At the r²SCAN on r²SCAN+rVV10 geometries level, an O atom (bonded to H and C, and to Si of the surface) of intact adsorbed iPrOH on dehydrated amorphous SiO$_2$ with strained, exposed Si sites and 1.4 free OH/nm² (adsorbed at an areal density of 0.69/nm²) (remark: one small patch, and a learned potential made the glass; the surface is metastable, as it has a lower form; at best metastable, as a reacted form is lower) shows a Bader charge of O (ground state) of -1.26 e, a Bader charge of O (with the core hole, counting its charge) of -0.84 e and an adsorbate's gain of Bader electrons with the core hole (which overstates the charge transfer) of 0.14.